Simulation summary

## YFeGa4 (Pmma), ISPIN = 1
r²SCAN results
calculated VBM–CBM gap: 0.00 eV

## Be12C3N4 (R3)
HSE results
calculated VBM–CBM gap: 3.03 eV